Computed values

Calculations on MoOI(ads) on Mo(321) with r²SCAN+rVV10//rev-vdW-DF2 (remark: the same calculation in rev-vdW-DF2 missed its lab check) yield an E_ad (negative = bound) of -7.68 eV and an E_f (vs. Mo(s), HI(g), H₂O(g), H₂(g)) of -4.45 eV.